First-principles data

r²SCAN+U gives Cs₃PuP₂O₈ in C2/m, #12 a mean Cs Bader volume of 33.2 Å3, a mean Pu Bader volume of 18.8 Å3, a mean P Bader volume of 2.8 Å3 and a mean O Bader volume of 16.9 Å3.